PBEsol gives Ag3Cu5O4 [Cm] a cell volume per atom of 14.1 Å³/atom.